Within rev-vdW-DF2 on r²SCAN+rVV10 geometries, the reaction Ge-Ge + H2O → Ge-OH + H-Ge of one molecule with one Ge-Ge bond in GeSe in non-crystalline form (at one 2.5 Å bond picked as typical, with the attacked Ge bonded to 2 Se and 2 Ge, and the leaving Ge to 2 Se and 2 Ge at angles of 92°, 99° and 144° to the bond) (remark: not checked against measurements; a learned potential made the glass) is found to have an encounter complex energy relative to the infinitely separated molecule and glass of -0.51 eV.
The reaction Si-CH3 + CH3OH → Si-OCH3 + CH4 of one molecule with one Si-CH3 bond in porous OSG low-k dielectric (SiCOH) with Si:CH3 = 3:2 (represented by Si₂₇C₁₈O₄₅H₅₄) (at one 1.84 Å bond picked as typical, with the attacked Si bonded to 3 O and 1 C, and the leaving C to 3 H and 1 Si at angles of 111°, 111° and 111° to the bond) was studied in r²SCAN+rVV10 (remark: not checked against measurements; the glass is a bond-switching model), where its encounter complex energy relative to the infinitely separated molecule and glass equals -0.48 eV.
The reaction Si-O + H2 → Si-H + H-O of one molecule with one Si-O bond in a-SiOₓ (x = 1.5, Si₄₄O₆₆ model) (at one 1.63 Å bond picked as typical, with the attacked Si bonded to 3 O and 1 Si, and the leaving O to 2 Si at an angle of 146° to the bond) was studied in PBE0-D3(BJ) on r²SCAN+rVV10 geometries (remark: not checked against measurements; the glass is a bond-switching model), where its encounter complex energy relative to the infinitely separated molecule and glass equals -0.11 eV.
The reaction Zn-O + H2 → Zn-H + H-O of one molecule with one Zn-O bond in ZnSnO₃ in non-crystalline form (at one 2.07 Å bond picked as typical, with the attacked Zn bonded to 4 O, and the leaving O to 3 Zn and 1 Sn at angles of 80°, 109° and 125° to the bond) was studied in r²SCAN on r²SCAN+rVV10 geometries (remark: not checked against measurements; a learned potential made the glass; other bonds change too; the search is unsure in glasses with a metal; the energy may include a settling of the glass), where its encounter complex energy relative to the infinitely separated molecule and glass equals 0.71 eV.
The reaction Al-O + H2 → Al-H + H-O of one molecule with one Al-O bond in amorphous LaAlO3 (at one 1.78 Å bond picked for a low transition state, with the attacked Al bonded to 4 O, and the leaving O to 3 Al and 1 La at angles of 91°, 92° and 175° to the bond) was studied in rev-vdW-DF2 on r²SCAN+rVV10 geometries (remark: not checked against measurements; a learned potential made the glass; the search is unsure in glasses with a metal), where its encounter complex energy relative to the infinitely separated molecule and glass equals 0.03 eV.
Within PBE0-D3(BJ) on r²SCAN+rVV10 geometries, the reaction Si-H + CH3OH → Si-OCH3 + H2 of one molecule with one Si-H bond in amorphous Si₄₀C₄₄H₆₀ (SiC:H, [H] = 42 at.%) (at one 1.5 Å bond picked for a low transition state and for a low product, with the attacked Si bonded to 1 H and 3 C, and the leaving H to 1 Si) (remark: not checked against measurements; the glass is a bond-switching model) is found to have an encounter complex energy relative to the infinitely separated molecule and glass of -0.19 eV.
Within rev-vdW-DF2 on r²SCAN+rVV10 geometries, the reaction Sn-O + H2O → Sn-OH + H-O of one molecule with one Sn-O bond in amorphous SnO2 (at one 2.04 Å bond picked as typical, with the attacked Sn bonded to 7 O, and the leaving O to 3 Sn at angles of 109° and 133° to the bond) (remark: not checked against measurements; a learned potential made the glass; other bonds change too; the search is unsure in glasses with a metal) is found to have an encounter complex energy relative to the infinitely separated molecule and glass of 0.76 eV.
Within rev-vdW-DF2 on r²SCAN+rVV10 geometries, the reaction Si-C + CH3OH → Si-OCH3 + H-C of one molecule with one Si-C bond in amorphous SiBCN with 8% H (modelled as Si28B24N54C8H10) (at one 1.9 Å bond picked as typical, with the attacked Si bonded to 3 N and 1 C, and the leaving C to 2 B and 2 Si at angles of 99°, 107° and 119° to the bond) (remark: not checked against measurements; the glass is a bond-switching model; other bonds change too; this glass's gap and easiest reactions may be those of defects) is found to have an encounter complex energy relative to the infinitely separated molecule and glass of -1.08 eV.
The reaction Al-O + H2 → Al-H + H-O of one molecule with one Al-O bond in amorphous Al2SiO5 (at one 1.92 Å bond picked for a low transition state, with the attacked Al bonded to 5 O, and the leaving O to 3 Al at angles of 124° and 127° to the bond) was studied in PBE0-D3(BJ) on r²SCAN+rVV10 geometries (remark: not checked against measurements; a learned potential made the glass; the search is unsure in glasses with a metal), where its encounter complex energy relative to the infinitely separated molecule and glass equals -0.22 eV.
Within rev-vdW-DF2 on r²SCAN+rVV10 geometries, the reaction Hf-O + NH3 → Hf-NH2 + H-O of one molecule with one Hf-O bond in amorphous Hf2Si2O5N2 (at one 2.02 Å bond picked for a low transition state, with the attacked Hf bonded to 6 O, and the leaving O to 2 Hf at an angle of 104° to the bond) (remark: not checked against measurements; a learned potential made the glass; other bonds change too; the search is unsure in glasses with a metal; includes a lasting rearrangement of the glass) is found to have an encounter complex energy relative to the infinitely separated molecule and glass of -0.25 eV.
The reaction Zn-O + CH3OH → Zn-OCH3 + H-O of one molecule with one Zn-O bond in amorphous InGaZnO4 (at one 1.97 Å bond picked for a low transition state, with the attacked Zn bonded to 4 O, and the leaving O to 2 Zn and 2 In at angles of 84°, 113° and 166° to the bond) was studied in PBE0-D3(BJ) on r²SCAN+rVV10 geometries (remark: not checked against measurements; a learned potential made the glass; other bonds change too; the search is unsure in glasses with a metal), where its encounter complex energy relative to the infinitely separated molecule and glass equals 0.93 eV.
Within r²SCAN on r²SCAN+rVV10 geometries, the reaction Ge-Se + HF → Ge-F + H-Se of one molecule with one Ge-Se bond in GeSe₂ in non-crystalline form (at one 2.56 Å bond picked for a low transition state, with the attacked Ge bonded to 2 Se, and the leaving Se to 2 Ge at an angle of 111° to the bond) (remark: not checked against measurements; a learned potential made the glass) is found to have an encounter complex energy relative to the infinitely separated molecule and glass of -0.01 eV.
Within PBE0-D3(BJ) on r²SCAN+rVV10 geometries, the reaction Si-N + H2S → Si-SH + H-N of one molecule with one Si-N bond in Si₂N₂O in non-crystalline form (at one 1.73 Å bond picked as typical, with the attacked Si bonded to 1 O and 3 N, and the leaving N to 3 Si at angles of 108° and 111° to the bond) (remark: not checked against measurements; a learned potential made the glass) is found to have an encounter complex energy relative to the infinitely separated molecule and glass of -0.09 eV.
The reaction Ge-O + HBr → Ge-Br + H-O of one molecule with one Ge-O bond in GeO₂ in non-crystalline form (at one 1.75 Å bond picked for a low transition state, with the attacked Ge bonded to 4 O, and the leaving O to 2 Ge at an angle of 127° to the bond) was studied in r²SCAN on r²SCAN+rVV10 geometries (remark: not checked against measurements; a learned potential made the glass), where its encounter complex energy relative to the infinitely separated molecule and glass equals -0.25 eV.
The reaction Nb-O + HBr → Nb-Br + H-O of one molecule with one Nb-O bond in amorphous Nb2O5 (at one 1.94 Å bond picked as typical, with the attacked Nb bonded to 7 O, and the leaving O to 2 Nb at an angle of 166° to the bond) was studied in r²SCAN+rVV10 (remark: not checked against measurements; a learned potential made the glass; the search is unsure in glasses with a metal), where its encounter complex energy relative to the infinitely separated molecule and glass equals 0.87 eV.
Within PBE0-D3(BJ) on r²SCAN+rVV10 geometries, the reaction Si-O + HCl → Si-Cl + H-O of one molecule with one Si-O bond in a-SiOₓ (x = 1.75, Si₄₀O₇₀ model) (at one 1.62 Å bond picked as typical, with the attacked Si bonded to 4 O, and the leaving O to 2 Si at an angle of 127° to the bond) (remark: not checked against measurements; the glass is a bond-switching model) is found to have an encounter complex energy relative to the infinitely separated molecule and glass of -0.22 eV.
The reaction Si-H + HCl → Si-Cl + H2 of one molecule with one Si-H bond in hydrogenated amorphous silicon, with 10% H (modelled as H12Si108) (at one 1.49 Å bond picked for a low transition state, with the attacked Si bonded to H at 1.49, Si at 2.40, Si at 2.44 and Si at 2.47 Å, and the leaving H to 1 Si) was studied in rev-vdW-DF2 on r²SCAN+rVV10 geometries (remark: not checked against measurements; a learned potential made the glass; some cells of the glass have a lower form), where its encounter complex energy relative to the infinitely separated molecule and glass equals -0.46 eV.
Within r²SCAN on r²SCAN+rVV10 geometries, the reaction Ga-O + H2 → Ga-H + H-O of one molecule with one Ga-O bond in amorphous Ga2O3 (at one 1.79 Å bond picked for a low transition state, with the attacked Ga bonded to 4 O, and the leaving O to 2 Ga at an angle of 103° to the bond) (remark: not checked against measurements; a learned potential made the glass; other bonds change too; the search is unsure in glasses with a metal; includes a lasting rearrangement of the glass) is found to have an encounter complex energy relative to the infinitely separated molecule and glass of 0.23 eV.
Within PBE0-D3(BJ) on r²SCAN+rVV10 geometries, the reaction Si-O + H2 → Si-H + H-O of one molecule with one Si-O bond in amorphous Zn2SiO4 (at one 1.6 Å bond picked as typical, with the attacked Si bonded to 4 O, and the leaving O to 1 Si and 2 Zn at angles of 96° and 149° to the bond) (remark: not checked against measurements; a learned potential made the glass; the search is unsure in glasses with a metal) is found to have an encounter complex energy relative to the infinitely separated molecule and glass of 0.08 eV.
The reaction Se-Se + HF → Se-F + H-Se of one molecule with one Se-Se bond in amorphous As2Se3 (at one 2.37 Å bond picked as typical, with the attacked Se bonded to 1 Se and 1 As, and the leaving Se to 1 Se and 1 As at an angle of 90° to the bond) was studied in PBE0-D3(BJ) on r²SCAN+rVV10 geometries (remark: not checked against measurements; a learned potential made the glass), where its encounter complex energy relative to the infinitely separated molecule and glass equals -0.24 eV.
The reaction Si-O + NH3 → Si-NH2 + H-O of one molecule with one Si-O bond in amorphous TiSi2O6 (at one 1.61 Å bond picked as typical, with the attacked Si bonded to 4 O, and the leaving O to 2 Si at an angle of 134° to the bond) was studied in PBE0-D3(BJ) on r²SCAN+rVV10 geometries (remark: not checked against measurements; a learned potential made the glass; other bonds change too; the search is unsure in glasses with a metal; counted from a lower form of the glass), where its encounter complex energy relative to the infinitely separated molecule and glass equals -0.99 eV.
The reaction Si-O + H2S → Si-SH + H-O of one molecule with one Si-O bond in Si₃₆O₇₅H₆ model of amorphous SiO₂ with a 1:6 OH-to-Si ratio (at one 1.61 Å bond picked as typical, with the attacked Si bonded to 4 O, and the leaving O to 2 Si at an angle of 156° to the bond) was studied in rev-vdW-DF2 on r²SCAN+rVV10 geometries (remark: not checked against measurements; the glass is a bond-switching model), where its encounter complex energy relative to the infinitely separated molecule and glass equals -0.13 eV.
Within rev-vdW-DF2 on r²SCAN+rVV10 geometries, the reaction Si-C + HCl → Si-Cl + H-C of one molecule with one Si-C bond in amorphous silicon oxycarbide with 9% C and no H (modelled as Si42C10O64) (at one 1.89 Å bond picked as typical, with the attacked Si bonded to 3 O and 1 C, and the leaving C to 4 Si at angles of 107°, 114° and 117° to the bond) (remark: not checked against measurements; the glass is a bond-switching model) is found to have an encounter complex energy relative to the infinitely separated molecule and glass of 1.02 eV.
The reaction B-O + H2 → B-H + H-O of one molecule with one B-O bond in borosilicate glass with an atomic ratio B:Si = 4:15 (modeled as Si₃₀B₈O₇₂) (at one 1.37 Å bond picked for a low transition state, with the attacked B bonded to 3 O, and the leaving O to 1 B and 1 Si at an angle of 125° to the bond) was studied in r²SCAN on r²SCAN+rVV10 geometries (remark: not checked against measurements; the glass is a bond-switching model), where its encounter complex energy relative to the infinitely separated molecule and glass equals 0.01 eV.
The reaction Zr-O + H2 → Zr-H + H-O of one molecule with one Zr-O bond in Zr₂Al₂O₇ in non-crystalline form (at one 2.16 Å bond picked as typical, with the attacked Zr bonded to 6 O, and the leaving O to 1 Al and 2 Zr at angles of 117° and 125° to the bond) was studied in rev-vdW-DF2 on r²SCAN+rVV10 geometries (remark: not checked against measurements; a learned potential made the glass; the search is unsure in glasses with a metal), where its encounter complex energy relative to the infinitely separated molecule and glass equals 0.97 eV.
The reaction P-O + CH3OH → P-OCH3 + H-O of one molecule with one P-O bond in phosphosilicate glass (PSG) with P:Si = 1:8 (Si₃₂P₄O₇₄ model) (at one 1.56 Å bond picked as typical, with the attacked P bonded to 4 O, and the leaving O to 1 P and 1 Si at an angle of 144° to the bond) was studied in PBE0-D3(BJ) on r²SCAN+rVV10 geometries (remark: not checked against measurements; the glass is a bond-switching model), where its encounter complex energy relative to the infinitely separated molecule and glass equals -0.58 eV.
The reaction Si-CH3 + HBr → Si-Br + CH4 of one molecule with one Si-CH3 bond in organosilicate glass (SiCOH) with one methyl group to each Si (modelled as Si22C22O33H66) (at one 1.84 Å bond picked as typical, with the attacked Si bonded to O at 1.62, O at 1.63, O at 1.63 and C at 1.84 Å, and the leaving C to 3 H and 1 Si at angles of 111°, 111° and 111° to the bond) was studied in r²SCAN on r²SCAN+rVV10 geometries (remark: not checked against measurements; the glass is a bond-switching model), where its encounter complex energy relative to the infinitely separated molecule and glass equals 0.18 eV.
Within PBE0-D3(BJ) on r²SCAN+rVV10 geometries, the reaction Si-O + NH3 → Si-NH2 + H-O of one molecule with one Si-O bond in La₂Si₂O₇ in non-crystalline form (at one 1.64 Å bond picked for a low product, with the attacked Si bonded to 4 O, and the leaving O to 1 Si and 2 La at angles of 86° and 165° to the bond) (remark: not checked against measurements; a learned potential made the glass; other bonds change too; the search is unsure in glasses with a metal) is found to have an encounter complex energy relative to the infinitely separated molecule and glass of -1.15 eV.
Within PBE0-D3(BJ) on r²SCAN+rVV10 geometries, the reaction S-S + H2O → S-OH + H-S of one molecule with one S-S bond in GeS₂ in non-crystalline form (at one 2.06 Å bond picked for a low transition state, with the attacked S bonded to 1 S and 1 Ge, and the leaving S to 1 S and 1 Ge at an angle of 100° to the bond) (remark: not checked against measurements; a learned potential made the glass) is found to have an encounter complex energy relative to the infinitely separated molecule and glass of -0.41 eV.
Within rev-vdW-DF2 on r²SCAN+rVV10 geometries, the reaction Mg-O + HF → Mg-F + H-O of one molecule with one Mg-O bond in amorphous MgAl2O4 (at one 2.01 Å bond picked for a low transition state, with the attacked Mg bonded to 5 O, and the leaving O to 2 Al and 1 Mg at angles of 98° and 151° to the bond) (remark: not checked against measurements; a learned potential made the glass; other bonds change too; the search is unsure in glasses with a metal) is found to have an encounter complex energy relative to the infinitely separated molecule and glass of -0.48 eV.
Within r²SCAN on r²SCAN+rVV10 geometries, the reaction Si-O + CH3OH → Si-OCH3 + H-O of one molecule with one Si-O bond in organosilicate glass (SiCOH) with CH2 as a quarter of its bridges (modelled as Si32C16O48H32) (at one 1.63 Å bond picked for a low transition state, with the attacked Si bonded to 4 O, and the leaving O to 2 Si at an angle of 134° to the bond) (remark: not checked against measurements; the glass is a bond-switching model) is found to have an encounter complex energy relative to the infinitely separated molecule and glass of -0.25 eV.
Within PBE0-D3(BJ) on r²SCAN+rVV10 geometries, the reaction Hf-O + CH3OH → Hf-OCH3 + H-O of one molecule with one Hf-O bond in amorphous HfSiO4 (at one 1.87 Å bond picked for a low product, with the attacked Hf bonded to 6 O, and the leaving O to 2 Hf at an angle of 149° to the bond) (remark: not checked against measurements; a learned potential made the glass; other bonds change too; the search is unsure in glasses with a metal) is found to have an encounter complex energy relative to the infinitely separated molecule and glass of -0.35 eV.